DFT results

Formula, Space group, Theory, Result
Sr3Ca4PbCo4(PO4)8, P1, r2SCAN+U, mass density 4.09 g/cm^3; energy relative to the most stable decomposition products 17 meV per atom
Li2BaMnV2O8, P-3, r2SCAN+U, mass density 4.15 g/cm^3; energy relative to the most stable decomposition products -2 meV per atom
ordered In0.5Ga1.5O3, P-1, r2SCAN+rVV10, mass density 6.19 g/cm^3; energy relative to the most stable decomposition products 16 meV per atom; E_coh 4.96 eV/atom
Ti16AlSi31, C2, r2SCAN meta-GGA, mass density 4.10 g/cm^3; energy relative to the most stable decomposition products 34 meV per atom; E_coh 5.17 eV/atom; density of states at the Fermi level 0.37 per eV per atom
Li3NbO4, I-43m, r2SCAN meta-GGA, mass density 3.99 g/cm^3; energy relative to the most stable decomposition products -35 meV per atom; E_coh 5.44 eV/atom
YNiB4, I4/mmm, r2SCAN+rVV10, mass density 5.31 g/cm^3; energy relative to the most stable decomposition products -31 meV per atom; E_coh 6.38 eV/atom; density of states at the Fermi level 0.28 per eV per atom
CuIn7Nb8F48, R-3, r2SCAN meta-GGA, mass density 3.46 g/cm^3; energy relative to the most stable decomposition products 39 meV per atom; E_coh 4.74 eV/atom
SrCuTe2, P4/nmm, r2SCAN meta-GGA, mass density 5.70 g/cm^3; E_coh 3.52 eV/atom; density of states at the Fermi level 0.15 per eV per atom
Ag16Zn8ZrSi7O32, P1, r2SCANh, mass density 6.01 g/cm^3; energy relative to the most stable decomposition products 33 meV per atom
Rb2B2Se7, C2/c, r2SCAN meta-GGA, mass density 3.89 g/cm^3; energy relative to the most stable decomposition products -17 meV per atom; E_coh 3.49 eV/atom
Ba2Zn3F10, C2/m, r2SCAN meta-GGA, mass density 5.37 g/cm^3; energy relative to the most stable decomposition products -1 meV per atom; E_coh 4.41 eV/atom
GdClF2, Cmcm, r2SCAN meta-GGA, mass density 5.84 g/cm^3; energy relative to the most stable decomposition products -2 meV per atom; E_coh 5.58 eV/atom
Sr2CuN2, I4/mmm, r2SCAN meta-GGA, mass density 4.85 g/cm^3; energy relative to the most stable decomposition products 42 meV per atom; E_coh 3.98 eV/atom; density of states at the Fermi level 0.43 per eV per atom
Dy5Au2Sb, I4/mcm, r2SCAN meta-GGA, mass density 10.54 g/cm^3; energy relative to the most stable decomposition products 10 meV per atom; density of states at the Fermi level 0.76 per eV per atom
ZnBe3Te4, I-42m, r2SCAN+rVV10, mass density 5.25 g/cm^3; energy relative to the most stable decomposition products 9 meV per atom; E_coh 3.38 eV/atom
Y27GeN26, Fm-3m, HSE06 hybrid DFT, mass density 5.86 g/cm^3; energy relative to the most stable decomposition products 85 meV per atom